DFT results

Task: estimate the rev-vdW-DF2 result for an atomically thin sheet of YZnPS (space group No. 166) (1 layer).
Answer: directionally averaged hole effective mass (harmonic mean) 0.208 m0

Task: estimate the optB88-vdW result for an atomically thin sheet of SnPtSe₄ (space group No. 12) (2 layers).
Answer: directionally averaged hole effective mass (harmonic mean) 0.449 m0

Q: What does TASK give for tolovkite (IrSbS) (space group No. 198)?
A: The directionally averaged hole effective mass (harmonic mean) is 0.451 m0.

Task: estimate the GGA-PBEsol result for PbZr₃O₇ (space group No. 11).
Answer: directionally averaged hole effective mass (harmonic mean) 2.142 m0

Task: estimate the r²SCAN result for Ca₂PbSnO₆ (space group No. 14) (remark: doubtful).
Answer: directionally averaged hole effective mass (harmonic mean) 2.242 m0

Task: estimate the PBEsol+D3(BJ) result for Rb₂GeClBr₃ (space group No. 71).
Answer: directionally averaged hole effective mass (harmonic mean) 0.178 m0

Task: estimate the GGA-PBEsol result for Cs₂K₂Mg₄Sb₃As (space group No. 107).
Answer: directionally averaged hole effective mass (harmonic mean) 0.498 m0, polycrystalline shear modulus in the Voigt-Reuss-Hill approximation 12.36 GPa, modulus of elasticity (Hill average) 30.80 GPa, highest Gamma-point phonon wavenumber of the calculated cell 280.9 cm^-1, excess enthalpy over a mechanical mixture of P4mm CsKMg₂Sb₂ and P4mm CsKMg₂As₂ 9.329 meV atom⁻¹ and ν_VRH 0.246

Q: What does GGA-PBEsol give for CsRb₃Ca₂H₈ (space group No. 38)?
A: The directionally averaged hole effective mass (harmonic mean) is 1.186 m0 and the excess enthalpy over a mechanical mixture of I4/mmm Cs₂CaH₄ and I4/mmm Rb₂CaH₄ is 2.344 meV atom⁻¹.

Q: What does rSCAN give for Li₂Cu₆ZrTiTe₈ (space group No. 216)?
A: The directionally averaged hole effective mass (harmonic mean) is 0.461 m0.

Q: What does LDA give for Zn₅SSe₂Te₂ (space group No. 119)?
A: The directionally averaged hole effective mass (harmonic mean) is 0.220 m0.

Task: estimate the HSE06 result for FrK₂As (space group No. 225) (remark: doubtful).
Answer: directionally averaged hole effective mass (harmonic mean) 0.368 m0

Task: estimate the HSE06 result for Rb₂SrCr₂O₈ (space group No. 166) (remark: doubtful).
Answer: directionally averaged hole effective mass (harmonic mean) 2.982 m0